Calculated properties

compound & symmetry & system & method & remark & result & expt. \\
\hline
TaZnGa2 intermetallic & P4/mmm & same cell size and shape as TaZnAl2 & r²SCAN & - & calculated energy gap 0.00 eV & - \\
Ti3MoAl2 intermetallic & P-3m1 & - & LDA & doubtful: the average over energy may be far from the value at the Fermi level itself, and can even change the other way & density of states N(E) averaged over approximately EF ± 0.2 eV 0.481 states/eV per atom & - \\
FeCu4CoAl6 intermetallic & Amm2 & - & HSE06 & - & atomic volume 12.5 A^3/atom & - \\
Sc5Pt4In & P4/mmm & - & PBEsol & - & atomic volume 18.2 A^3/atom & - \\
Ni3Au intermetallic & P6_3/mmc & - & LDA & - & magnetic moment per atom 0.39 μB per atom & Ni0.75Au0.25 (alloy, Fm-3m): saturation moment per atom = 0.32 μB (quenched solid solution, from saturation magnetisation extrapolated to 0 K) \\
CuPt4Ag3 intermetallic & P3m1 & - & MACE-MPA-0 (machine-learned potential) & - & compression modulus 150 GPa & - \\
Ba3SrGe2O6 & P-3m1 & biaxial ε∥ = -2%, (10-10) plane & r²SCAN & doubtful & CBM effective mass 1.20 m₀ & - \\
C22H12N2O2S & P-1 & - & DSH & - & calculated lowest direct bandgap 2.576 eV & - \\
rock-salt VN & Fm-3m & at 8 GPa & PBEsol+DMFT & - & calculated energy gap 0.00 eV & VN (NaCl type, Fm-3m) at ambient pressure: band gap = 0 eV (a metal, no gap) \\
C9H7P3 & P-1 & biaxial ε∥ = +2%, (001) plane & r²SCAN+D3(BJ) & doubtful & CBM effective mass 2.02 m₀ & - \\
Li2Al2SeS3 & P1 & P1 order with 58% unlike pairs & PET-OMAD-S (machine-learned potential) & - & polycrystalline transverse sound velocity 2.822 km/s; Debye characteristic temperature from elastic data 345.4 K & - \\
Pb8S5Se3 & Cm & Cm-ordered, unlike-pair fraction 50% & HSE06 & - & calculated energy gap 0.86 eV & - \\
Nb15V intermetallic & Cmmm & +2.25% [001]/[100] shear strain & r²SCAN & - & mean nearest-neighbour distance 2.798 Å; distance from vanadium to the closest atom in its first coordination shell 2.763 Å; longest center-to-vertex distance in the V coordination polyhedron 2.841 Å & - \\
Mg4Au3In intermetallic & P4/mmm & - & HSE06 & - & density of states N(E) averaged over approximately EF ± 0.2 eV 0.259 states/eV per atom & - \\
Pd2Pb intermetallic & P6_3/mmc & biaxial ε∥ = +2%, (0001) plane & vdW-DF-cx & - & calculated energy gap 0.00 eV & - \\
ytterbium silver mercury germanide (Yb3Ag2HgGe3) & Ima2 & - & SevenNet-l3i5 (machine-learned potential) & - & enthalpy of formation -0.50 eV per atom & - \\